formula & space group & case & method & energy difference ΔE with respect to the unstrained lattice [meV per atom] & applied uniaxial stress (σ > 0 for tension) [GPa] \\
\hline
intermetallic Mn2Fe3 & Fmmm & +2.4% [010] uniaxial strain & MEAM (force field) & 3.976 & 4.447 \\
ordered In0.5Ga0.5AlO3 & Cm & +0.5% [100] uniaxial strain & DFT-PBE & 0.065 & 0.512 \\